First-principles data

Task: estimate the DD-RSH-CAM result for S incorporated on the O sublattice in C10H6N2O4 in P-1 (lattice site 2i, frac. coords [0.29, 0.43, 0.92]).
Answer: transition level above valence band (+1/0) 0.60 eV, transition level below conduction band (+1/0) 3.47 eV, transition level above valence band (0/-1) 3.42 eV and transition level below conduction band (0/-1) 0.65 eV

Task: estimate the DFT-HSE06 result for the Ti self-interstitial in orthorhombic Y2TiO5 (remark: further charges may be stable).
Answer: transition level above valence band (+4/+3) 2.45 eV, transition level below conduction band (+4/+3) 2.73 eV, transition level above valence band (+3/+2) 3.29 eV, transition level below conduction band (+3/+2) 1.90 eV, transition level above valence band (+2/+1) 4.02 eV and transition level below conduction band (+2/+1) 1.17 eV

Task: estimate the DFT-HSE06 result for antisite Zn on the S sublattice in zinc sulfide ZnS in P3m1 (1b site (1/3, 2/3, 0.84)).
Answer: transition level above valence band (+2/+1) 1.80 eV, transition level below conduction band (+2/+1) 1.59 eV, transition level above valence band (+1/0) 2.00 eV, transition level below conduction band (+1/0) 1.39 eV, transition level above valence band (0/-1) 2.95 eV and transition level below conduction band (0/-1) 0.43 eV

Q: What does r²SCAN with HSE06 band edges give for interstitial H in Sr2TiO(PO4)2 in Cc (remark: further charges may be stable)?
A: The transition level above valence band (+1/0) is 3.44 eV and the transition level below conduction band (+1/0) is 1.09 eV.

Task: estimate the DFT-HSE06 result for interstitial O in Ca2SiB2O7 in P-421m.
Answer: transition level above valence band (-1/-2) 3.01 eV and transition level below conduction band (-1/-2) 4.71 eV

Task: estimate the DFT-HSE06 result for N incorporated on the O sublattice in barium zirconium oxide Ba3Zr2O7 in I4/mmm (8g site at (0, 0.5, 0.1)).
Answer: transition level above valence band (+3/+2) 1.13 eV, transition level below conduction band (+3/+2) 3.56 eV, transition level above valence band (0/-1) 1.92 eV and transition level below conduction band (0/-1) 2.77 eV

Task: estimate the PBE0 result for C incorporated on the B sublattice neighboring a B monovacancy in c-BN.
Answer: transition level above valence band (+1/0) 1.51 eV, transition level above valence band (0/-1) 2.66 eV and transition level above valence band (-1/-2) 3.37 eV

Task: estimate the DFT-HSE06 result for Cu incorporated on the Li sublattice in β-Li3PO4 (2a (0, 0.16, 0)).
Answer: transition level above valence band (+1/0) 2.56 eV, transition level below conduction band (+1/0) 5.45 eV, transition level above valence band (0/-2) 7.41 eV and transition level below conduction band (0/-2) 0.60 eV

Q: What does DFT-HSE06 give for antisite Cd on the Te sublattice in magnesium cadmium telluride MgCd3Te4 in Amm2 (4d position, fractional coordinates 0, 0.25, 0.88) (remark: further charges may be stable)?
A: The transition level above valence band (+2/0) is 1.18 eV, the transition level below conduction band (+2/0) is 0.73 eV, the transition level above valence band (0/-1) is 1.87 eV and the transition level below conduction band (0/-1) is 0.05 eV.

Q: What does DFT-HSE06 give for a vanadium monovacancy in tantalum vanadium oxide Ta9VO25 in I-4 (remark: further charges may be stable)?
A: The transition level above valence band (+3/+2) is 0.91 eV, the transition level below conduction band (+3/+2) is 3.13 eV, the transition level above valence band (+2/+1) is 1.99 eV, the transition level below conduction band (+2/+1) is 2.05 eV, the transition level above valence band (+1/-1) is 2.19 eV and the transition level below conduction band (+1/-1) is 1.86 eV.

Q: What does r²SCAN with HSE06 band edges give for the S self-interstitial in Ca5SeS4 in C2/m?
A: The transition level above valence band (+2/+1) is 0.09 eV, the transition level below conduction band (+2/+1) is 3.14 eV, the transition level above valence band (+1/0) is 0.28 eV, the transition level below conduction band (+1/0) is 2.96 eV, the transition level above valence band (0/-2) is 3.06 eV and the transition level below conduction band (0/-2) is 0.17 eV.

Q: What does PBE0 give for Zn incorporated on the In sublattice neighboring interstitial H in bixbyite In2O3 in Ia-3?
A: The transition level above valence band (+1/0) is 0.80 eV.

Q: What does DFT-HSE06 give for a Ge monovacancy in yavapaiite-type BaGe(PO4)2?
A: The transition level above valence band (-2/-3) is 2.87 eV, the transition level below conduction band (-2/-3) is 3.67 eV, the transition level above valence band (-3/-4) is 3.26 eV and the transition level below conduction band (-3/-4) is 3.28 eV.

Task: estimate the DFT-HSE06 result for Pm incorporated on the Sr sublattice in Ruddlesden–Popper Sr3Ti2O7 (on the 4e position, fractional coordinates 0, 0, 0.18) (remark: 4f levels left out).
Answer: transition level above valence band (+1/0) 3.46 eV and transition level below conduction band (+1/0) 0.00 eV

Q: What does DFT-HSE06 give for the O self-interstitial in lithium oxide Li2O in Fm-3m (remark: further charges may be stable)?
A: The transition level above valence band (+1/0) is 0.69 eV, the transition level below conduction band (+1/0) is 5.97 eV, the transition level above valence band (0/-2) is 3.64 eV and the transition level below conduction band (0/-2) is 3.02 eV.

Task: estimate the r²SCAN with HSE06 band edges result for the Sn self-interstitial in orthorhombic SrSnO3 in Pnma (remark: further charges may be stable).
Answer: transition level above valence band (+4/+2) 2.20 eV, transition level below conduction band (+4/+2) 1.34 eV, transition level above valence band (+2/+1) 3.46 eV, transition level below conduction band (+2/+1) 0.08 eV, transition level above valence band (+1/0) 3.51 eV and transition level below conduction band (+1/0) 0.02 eV

Task: estimate the r²SCAN+rVV10 with HSE06 band edges result for N incorporated on the S sublattice in AgIn2AsS2 in I-4m2 (remark: further charges may be stable).
Answer: transition level above valence band (0/-1) 0.56 eV and transition level below conduction band (0/-1) 0.23 eV

Task: estimate the DFT-r2SCAN result for Hf on Al's site next to a vacancy of O in rhombohedral LaAlO3 in R-3c.
Answer: transition level above valence band (+3/+2) 2.09 eV, transition level above valence band (+2/+1) 2.75 eV, transition level above valence band (+1/0) 4.15 eV and transition level above valence band (0/-1) 4.30 eV

Q: What does DFT-HSE06 give for a Sr monovacancy in strontium zirconium oxide Sr6ZrO8 in Fm-3m?
A: The transition level above valence band (-1/-2) is 1.11 eV and the transition level below conduction band (-1/-2) is 4.19 eV.

Q: What does r²SCAN+rVV10 with HSE06 band edges give for Cl incorporated on the S sublattice in zirconium sulfide ZrS3 in Cmcm (direct coordinates 0 0.72 0.25, Wyckoff symbol 4c)?
A: The transition level above valence band (+1/-1) is 1.59 eV and the transition level below conduction band (+1/-1) is 0.23 eV.

Q: What does DFT-HSE06 give for Cl incorporated on the O sublattice in barium yttrium oxide Ba2Y2O5 in C2/m (2a (0, 0, 0))?
A: The transition level above valence band (+1/0) is 4.31 eV and the transition level below conduction band (+1/0) is 0.04 eV.

Task: estimate the r²SCAN with HSE06 band edges result for a Be monovacancy in BeGeN2 in Pna21 (remark: further charges may be stable).
Answer: transition level above valence band (-1/-2) 1.96 eV and transition level below conduction band (-1/-2) 3.07 eV

Q: What does DD-RSH-CAM give for F incorporated on the S sublattice in Ge8Se7S in P-1?
A: The transition level above valence band (+1/-1) is 1.03 eV and the transition level below conduction band (+1/-1) is 0.38 eV.

Task: estimate the DFT-HSE06 result for Nd on Cd's site in Cd4SeS3 in R3m (site 3a at 0 0 0.5) (remark: 4f levels left out).
Answer: transition level above valence band (+1/0) 1.69 eV and transition level below conduction band (+1/0) 0.02 eV

Task: estimate the r²SCAN with HSE06 band edges result for Li incorporated on the Sr sublattice in Sr7Hf(BO3)6 in R-3 (18f (0.04, 0.46, 0.32)) (remark: further charges may be stable).
Answer: transition level above valence band (0/-1) 1.76 eV and transition level below conduction band (0/-1) 4.37 eV

Task: estimate the DD-RSH-CAM result for interstitial H in GaTeCl in Pnnm.
Answer: transition level above valence band (+1/-1) 2.23 eV and transition level below conduction band (+1/-1) 1.37 eV

Task: estimate the r²SCAN with HSE06 band edges result for N incorporated on the Se sublattice in YScO2Se in P21/m (remark: further charges may be stable).
Answer: transition level above valence band (+2/+1) 0.28 eV, transition level below conduction band (+2/+1) 2.97 eV, transition level above valence band (+1/-1) 0.92 eV and transition level below conduction band (+1/-1) 2.32 eV

Q: What does r²SCAN with HSE06 band edges give for Si incorporated on the Ga sublattice in CdGa4As4S in R3m (3a (0, 0, 0.4))?
A: The transition level above valence band (+1/0) is 1.23 eV and the transition level below conduction band (+1/0) is 0.01 eV.

Q: What does DFT-HSE06 give for Al incorporated on the Be sublattice in zinc beryllium telluride Zn3BeTe4 in I-42m?
A: The transition level above valence band (+1/-1) is 2.28 eV and the transition level below conduction band (+1/-1) is 0.50 eV.

Q: What does r²SCAN with HSE06 band edges give for a Sn monovacancy in Zn2Sn2As3N in C2 (remark: further charges may be stable)?
A: The transition level above valence band (+2/0) is 0.04 eV and the transition level below conduction band (+2/0) is 0.24 eV.

Task: estimate the DFT-HSE06 result for Ca on Cs's site in Cs(NH3)NH2 in Pnma.
Answer: transition level above valence band (+1/0) 3.77 eV and transition level below conduction band (+1/0) 0.16 eV

Task: estimate the DD-RSH-CAM result for interstitial H in ilmenite-type MgGeO3 in R-3.
Answer: transition level above valence band (+1/-1) 6.63 eV and transition level below conduction band (+1/-1) 1.05 eV